Simulation summary

formula  symmetry  method  remark  highest Γ-point phonon frequency [cm^-1]
Ti<sub>4</sub>GeC<sub>2</sub>Bi  P-6m2  PET-OMat-S (machine-learned potential)  without LO-TO splitting  597
Al<sub>4</sub>Fe<sub>5</sub>W  P4/mmm  EAM (force field)  without LO-TO splitting  278
W<sub>2</sub>B<sub>3</sub>  Imm2  DFT (PBEsol)  without LO-TO splitting  828
NbGaO<sub>4</sub>  Pnc2  SevenNet-l3i5 (machine-learned potential)  without LO-TO splitting  806